According to SCAN, CaTlInPbCl6 [R3, no. 146] (remark: doubtful) has a hole mass (harmonic mean over directions) of 5.928 m_e.

According to LDA, AlBN2 [Pmm2, no. 25] (at 6 GPa) has a hole mass (harmonic mean over directions) of 1.164 m_e.